Calculated properties

| crystal | symmetry | system | lab value | method | remark | result |
|---|---|---|---|---|---|---|
| InSSb | C2/m | selenium-on-sulfur substitution, 1 in 12 | - | B1WC | - | calculated widest gap near the Fermi level 1.685 eV; calculated gap between filled and empty levels 1.685 eV |
| O12Te3W | R-3 | - | - | DFT-PBEsol | - | calculated band gap 1.61 eV |
| 2H beta-GaSe | - | iron-on-selenium substitution, 1 in 16 | - | rVV10 | - | largest spin moment on one atom 2.418 μB |
| Mg3Ru(1 0 0) surface | I4/mmm | 6.1 Å film | - | PET-OMat-S (machine-learned potential) | doubtful: the cell's symmetry or starting geometry may have kept it from a lower structure | surface energy 0.95 J/m2 |
| Bi2NaNbO6(0 1 0) surface | P21/c | 12.1 Å film | - | DFT-HSE06 | - | calculated band gap 3.85 eV |
| BaBr2HgO2Pb(0 1 0) surface | Cm | 8.2 Å film | - | DFT-r2SCAN | - | ionization energy 5.45 eV |
| Pd3S2(0001) surface | R32 | 10.3 Å film | - | DFT-r2SCAN | - | mean distance to the nearest neighbour 2.307 Å; distance between the film's outermost nuclei 9.959 Å; shortest distance between two atoms 2.262 Å |
| Hf2NiP(0 1 0) surface | P21/m | 5.3 Å film | - | DFT-HSE06 | - | density of states within about 0.2 eV of the Fermi level 0.744 states/eV per atom |
| HfSn4SSe9 | - | sheet | - | DFT-PBEsol | doubtful | ionization energy 5.77 eV |
| BiBr6HgRb | P312 | neutral interstitial fluorine atom, 27-atom cell | - | DFT (LDA) | doubtful | net spin moment of the cell 0.000 μB; largest spin moment on one atom 0.000 μB |
| Al5As3Sb2 | R3m | - | - | DFT-HSE06 | - | formation energy -0.45 eV/atom |
| TiAl3-type Pd3In | I4/mmm | Ti substituting for Pd (site 2 of 2), 1 in 24 | - | DFT-PBEsol | - | density of states within about 0.4 eV of the Fermi level 0.496 states/eV per atom |
| Cu3O4Ti(0 1 0) surface | Cm | 4.4 Å film | bulk Cu3O4Ti (phase not stated): optical gap = 2.15 eV (powder, Tauc plot with exponent 1/2, UV-Vis DRS Tauc plot) | DFT-PBEsol | - | calculated band gap 0.00 eV |
| BaFeP2Rh(1 0 0) surface | I-4m2 | 7.7 Å film | - | DFT-HSE06 | - | net magnetic moment 0.45 μB/atom |
| Al3W | Pmm2 | - | - | DFT-PBEsol | - | density of states within about 0.4 eV of the Fermi level 0.344 states/eV per atom |
| CoNiPt2Se8 | P1 | - | - | DFT-PBEsol | - | density of states within about 0.4 eV of the Fermi level 0.351 states/eV per atom |
| NaNiF3 | Cmcm | neutral F vacancy (site 1 of 2), 30-atom cell | - | OFR2 | not the ground state | net spin moment of the cell 11 μB; largest spin moment on one atom 1.698 μB |
| BeHg3S3Te | R3m | - | - | DFT-r2SCAN | - | hole mass (harmonic mean over directions) 0.859 m_e; shear modulus (Hill average) 19.81 GPa; Young's modulus (Hill average) 52.72 GPa; highest zone-centre vibration of the computed cell 507.0 cm⁻¹; energy of mixing from BeHg3Te4 and BeHg3S4 in the P-43m structure 19.20 meV/atom; Poisson's ratio (Hill average) 0.331 |
| La2LuO6Y | P21/c | - | - | DFT-r2SCAN | - | formation energy -3.78 eV/atom |
| AlAs3In3Sb | Pm | neutral antisite arsenic on the aluminum sublattice, 32-atom cell, from the pure elements | - | DFT-r2SCAN | - | formation energy 2.03 eV |
| CoIrTa10 | C2/m | - | - | DFT-r2SCAN | - | mean distance from Ir to its 8 nearest neighbours 2.798 Å; mean distance from Co to its 8 nearest neighbours 2.768 Å |
| Mg2ZnS2Se | Cmc21 | - | - | DFT-PBEsol | - | mean electronic relative permittivity 4.926; long-wavelength refractive index (mean over directions) 2.220 |
| As2Pd7Sc(1 0 0) surface | I4/mmm | 6.0 Å film | - | r2SCAN+D3(BJ) | doubtful: it includes the strain energy of another functional's geometry | surface energy 1.69 J/m2 |
| CaClO | C2/m | atomically thin sheet, 2 layers | - | r2SCAN+D3(BJ) | - | hole mass (harmonic mean over directions) 1.746 m_e |
| O8Pb2TeU | P21/c | - | - | MACE-MPA-0 (machine-learned potential) | - | formation energy -2.00 eV/atom |
| Cu2PdSn2 | P-6m2 | platinum-on-palladium substitution, 1 in 6 | - | DFT-HSE06 | doubtful: it includes the strain energy of another functional's geometry | substitution energy 0.01 eV |
| wolframite-type GaNbO4 | - | - | - | EV93 | - | mean electron effective mass 1.12 m_e |
| hexagonal close-packed Ni | - | substitutional platinum, 1 in 36 | - | PET-OMat-S (machine-learned potential) | - | substitution energy -0.14 eV |
| CaHgI2 | R-3m | - | - | WC | doubtful: it relaxed to a cell whose proportions differ from the given one's by over 8% | lowest optical phonon at the zone centre (negative if imaginary) 25.67 cm⁻¹ |
| B20 PtAl | P213 | (001) surface, 4.9 Å film | - | vdW-DF2 | - | work function 4.66 eV |
| Al4Ru5W(1 0 1) surface | P4/mmm | 11.7 Å film | - | r2SCAN+SOC | - | work function 3.99 eV |
| alpha-cristobalite O2Si(1 0 1) surface | P41212 | 12.3 Å film | O2Si (amorphous): electron affinity = 0.9 eV (298 K) | DFT-r2SCAN | - | electron affinity 2.29 eV |